DFT results

P21/c-phase HfO2 doped with tin (3.12% of cations) and containing uncompensated oxygen vacancies (1.56% of oxygen sites), unstressed, disorder represented by a single Hf31SnO63 quasirandom cell / r²SCAN+rVV10 / effective coordination number of tin 4.9 / average bond length of Sn 2.246 angstrom / effective coordination number of hafnium 6.7 / average bond length of Hf 2.124 angstrom / effective coordination number of oxygen 3.4 / average bond length of O 2.126 angstrom
gaseous Rh(allyl)(CO)3⁺, doublet, cation of: (allyl)tricarbonylrhodium / ωB97X-D3(BJ) / zero-point energy 2.617 eV
selenium–osmium neutral-atom pair in isolation, head-on impact, CM-frame energies, lowest electronic state obtained / scalar-relativistic Hartree-Fock (remark: not checked against measurements) / distance of closest approach r0 at E = 300 eV 0.919 angstrom / distance of closest approach r0 at E = 1000 eV 0.679 angstrom / distance of closest approach r0 at E = 3000 eV 0.503 angstrom
Cu3Al (Pmmn), interstitial Cu, Cu-Cu dumbbell on Cu's site, oriented about ⟨10-1⟩, with the a axis shorter than b / PBEsol + dilute-defect thermodynamics with r²SCAN vibrations (remark: not checked against measurements) / log10 of the equilibrium defect concentration per lattice site at 400 °C in the stoichiometric crystal -21.0 / log₁₀ of the thermal-equilibrium defect concentration per lattice site at 400 °C for an 0.2 at.% Al excess -21.1 / log₁₀ of the thermal-equilibrium defect concentration per lattice site at 400 °C for an 0.2 at.% Cu excess -20.8
unsupported 6-cation-layer slab model of the brookite TiO2 (001) surface, planes indexed in a 9.2 × 5.4 × 5.1 Å lattice, strained by +2% along both in-plane axes, bare surfaces / LDA on r²SCAN+rVV10 geometries (remark: not checked against measurements) / E_surf (mean of both faces, relative to the equally strained crystal) 1.22 J/m^2 / absolute value of the vacuum-level discontinuity across the film 0.00 eV
ferroelectric LiNbO3 (R3c), P on O's site / HSE / P–O nearest-neighbour bond length for charge +5 1.52 angstrom / P off-site displacement, q = +5 1.43 angstrom / P–O nearest-neighbour bond length for charge +3 1.62 angstrom / P off-site displacement, q = +3 1.40 angstrom / P–Nb nearest-neighbour bond length for charge -1 2.23 angstrom / P off-site displacement, q = -1 0.38 angstrom
InGaZnO4 (amorphous, quench rate = 3 K/ps), Zn atom (neighbours O at 1.90, 1.90, 2.04 and 2.13 Å; nearest metal Ga at 2.91 Å), no defects, quench #5 / HSE06 ΔSCF on r²SCAN geometries (remark: not checked against measurements; a learned potential made the glass) / Zn 2p XPS binding energy shift vs. the mean over Zn atoms in the defect-free film 0.09 eV
β-Si3N4(0001) with surface densities of 6.0 nm⁻² for NH2 and 6.0 nm⁻² for NH, band of the bend of NH bonded to two Si (the highest in wavenumber of 3 such; one mode per cell) at the reacting site after the step N-H* + SiMe2(NMe2)2 → N-SiMe2(NMe2)* + HNMe2, computational cell 1.5 nm² in area / r²SCAN+rVV10 (remark: such values missed their lab check in r2SCAN+rVV10; the product may have lower forms) / wave number (harmonic) 1258 cm^-1
stepped (0001) surface of 4H-SiC (bilayer step height), all other surface sites capped by H, reaction C2H4(g) → C2H4* (addition to dangling bonds; one C atom bonds to each site) at an atom of a step's edge and the lower terrace's nearest (bare C and bare Si), slab model with a 2.62 nm² lateral cell / rev-vdW-DF2//r²SCAN+rVV10 (remark: not checked against measurements) / E_ads before reaction (negative = bound) -0.24 eV / overall reaction energy, from the separated reactants to the product -3.79 eV
(Sc, Mo) co-doped rutile TiO2 with 2 Sc and 1 Mo on Ti sites in 8 formula units, lowest-energy configuration found, relaxed at zero stress, space group Imm2, ideal rutile axes a ≤ b, single domain, clamped, 0 K / DFT-LDA (remark: the same calculation in r2SCAN+rVV10 missed its lab check; the cell is polar, so this may be a frozen ferroelectric's response; undoped rutile TiO2 comes out much too soft) / directionally averaged static relative permittivity εr 53.7 / static dielectric tensor component εaa 52.6 / static permittivity εb 52.6 / zero-frequency relative permittivity for E ∥ c 56.0
amorphous indium-gallium oxide (1:5 In:Ga), In atom (bonded to 6 O; 2.47 Å from the defect) at interstitial H (charge -1; as H on metal; nearest metals Ga at 1.6 Å, In at 2.5 Å, Ga at 3.0 Å, Ga at 3.2 Å and Ga at 3.5 Å) / r²SCAN (remark: such values missed their lab check, which had only other elements; a learned potential made the glass; usually not the lowest form at this charge) / C_Q (e²qQ/h) of ¹¹⁵In 113 MHz / ηQ 0.35
gaseous (3-dimethylaminopropyl)dimethylindium (InMe2(dmp)), C atom (bonded to 2 H, N and C), isolated-molecule calculation / RPBE ΔSCF on r²SCAN+rVV10 geometries (remark: its lab check passed, but lacked some of these elements) / C 1s photoelectron peak position on a vacuum-referenced binding-energy scale calibrated with one experimental line 291.32 eV / ΔBE(C 1s) vs. gas-phase CH4 (reference C bonded to 4 H) 0.48 eV